Computed values

SrIr6SiSb3 (#187) was studied in r2SCAN, where its bare conduction-electron plasma energy E_p equals 2.99 eV, its minimum unscreened plasma energy over polarizations equals 2.87 eV, its first (lowest) plasmon energy equals 19.22 eV, its opaque-surface solar absorptance α_sol equals 50 %, its daylight transmittance of a 10 nm film equals 22 % and its hyperbolic window width equals 0.00 eV.
Within r2SCAN+rVV10, La4ZnSe2S (#10) is found to have a bare conduction-electron plasma energy E_p of 2.33 eV, a minimum unscreened plasma energy over polarizations of 1.97 eV, a first (lowest) plasmon energy of 11.75 eV, a LSPR quality factor −ε′/ε″ (λ = 633 nm) of 0.49, an opaque-surface solar absorptance α_sol of 52 % and a daylight transmittance of a 10 nm film of 65 %.
Within r2SCAN, NiZn3 (#139) is found to have a bare conduction-electron plasma energy E_p of 7.12 eV, a minimum unscreened plasma energy over polarizations of 6.64 eV, a first (lowest) plasmon energy of 13.58 eV, an opaque-surface solar absorptance α_sol of 32 %, a daylight transmittance of a 10 nm film of 26 % and a hyperbolic window width of 0.00 eV.
BaGa2Al4 (#65) was studied in r2SCAN, where its bare conduction-electron plasma energy E_p equals 5.79 eV, its minimum unscreened plasma energy over polarizations equals 4.31 eV, its first (lowest) plasmon energy equals 12.53 eV, its LSPR quality factor −ε′/ε″ (λ = 633 nm) equals 0.24, its opaque-surface solar absorptance α_sol equals 30 % and its daylight transmittance of a 10 nm film equals 12 %.
Within r2SCAN, Mg6ZnGa5 (Cmmm) is found to have a bare conduction-electron plasma energy E_p of 8.86 eV, a minimum unscreened plasma energy over polarizations of 8.43 eV, a first (lowest) plasmon energy of 13.05 eV, a LSPR quality factor −ε′/ε″ (λ = 633 nm) of 0.98, an opaque-surface solar absorptance α_sol of 17 % and a daylight transmittance of a 10 nm film of 18 %.
Within r2SCAN, Ba2Pt6BAs (#166) is found to have a bare conduction-electron plasma energy E_p of 2.14 eV, a minimum unscreened plasma energy over polarizations of 1.56 eV, a first (lowest) plasmon energy of 11.82 eV, an opaque-surface solar absorptance α_sol of 44 %, a daylight transmittance of a 10 nm film of 24 % and a hyperbolic window width of 0.00 eV.
Within r2SCAN, MoAs2 (C2/m) is found to have a bare conduction-electron plasma energy E_p of 2.80 eV, a minimum unscreened plasma energy over polarizations of 1.94 eV, a first (lowest) plasmon energy of 21.79 eV, an opaque-surface solar absorptance α_sol of 52 %, a daylight transmittance of a 10 nm film of 24 % and a hyperbolic window width of 0.00 eV.
Within r2SCAN, Ag7Zn5Sn (#44) is found to have a bare conduction-electron plasma energy E_p of 4.86 eV, a minimum unscreened plasma energy over polarizations of 4.62 eV, a first (lowest) plasmon energy of 9.43 eV, a LSPR quality factor −ε′/ε″ (λ = 633 nm) of 0.82, an opaque-surface solar absorptance α_sol of 24 % and a daylight transmittance of a 10 nm film of 16 %.